Calculated properties

1. T-phase (P42/nmc) Hf0.5Zr0.5O2 (101) film with 6 layers of metal ions and vacuum on both sides, indexed on a 3.6 × 3.6 × 5.2 Å cell, Hf and Zr in alternate planes, with 2 H2O taken up on each face, doped with 1 Si for Hf per 45 Å² cell, dopants in the outermost cation layer at the face with the higher vacuum level before doping: r2SCAN+rVV10 (remark: not checked against measurements) effective coordination number averaged over Si sites 4.0, ⟨d_bond⟩ of Si 1.667 angstrom, average Bader effective charge of Si 3.21 e, mean change in the vectors of bonds distant from the dopant sites 0.02 angstrom